Calculated properties

Within PBE0-D3(BJ), gaseous AlMe3(C2H4) is found to have a smallest Al-C interatomic distance, central atom to ligand of 1.968 Å, a longest Al–C coordination distance at the Al center of 2.636 Å, an IAO charge on the central Al of 1.10 e and a q_Bader(Al), central atom of 2.31 e.
Within ωB97X-D3(BJ), gaseous AlMe(iPr) (name: isopropyl(methyl)aluminium) is found to have a shortest center-to-ligand Al-C distance of 1.971 Å, a longest Al–C distance from the central atom to a ligand of 1.988 Å and an angle C-Al-C of 116 degrees.
Within ωB97X-D3(BJ), gaseous Al(EtCp)Me2⁻ (doublet, rearranged, anion of: (ethylcyclopentadienyl)dimethylaluminium) (remark: the ion is at best metastable) is found to have a shortest Al–C distance of 1.994 Å.
gaseous AlCpCl2 was studied in PBE0-D3(BJ), where its smallest Al-C interatomic distance, central atom to ligand equals 2.206 Å, its longest Al–C coordination distance at the Al center equals 2.225 Å, its Al-Cl bond distance, center to ligand equals 2.119 Å, its IAO charge on the central Al equals 1.11 e and its q_Bader(Al), central atom equals 2.42 e.
Within ωB97X-D3(BJ), gaseous Al(vinyl)3⁺ (doublet, cation of: trivinylaluminium) is found to have a shortest center-to-ligand Al-C distance of 1.891 Å, a longest Al–C distance from the central atom to a ligand of 1.971 Å, a narrowest C–Al–C angle of 84 degrees and a maximum C–Al–C valence angle of 142 degrees.
gaseous Al(MeCp)Me2⁻ (doublet, rearranged, anion of: dimethyl(methylcyclopentadienyl)aluminium) was studied in ωB97X-D3(BJ) (remark: the ion is at best metastable), where its shortest Al–C distance equals 1.992 Å.
Within ωB97X-D3(BJ), gaseous AlMe2(tBu)⁺ (doublet, cation of: (tert-butyl)dimethylaluminium) is found to have a shortest center-to-ligand Al-C distance of 1.920 Å, a longest Al–C distance from the central atom to a ligand of 2.219 Å, a narrowest C–Al–C angle of 110 degrees and a maximum C–Al–C valence angle of 140 degrees.
gaseous AlMe2Et (name: ethyldimethylaluminium) was studied in ωB97X-D3(BJ), where its shortest center-to-ligand Al-C distance equals 1.956 Å, its longest Al–C distance from the central atom to a ligand equals 1.961 Å, its narrowest C–Al–C angle equals 119 degrees and its maximum C–Al–C valence angle equals 120 degrees.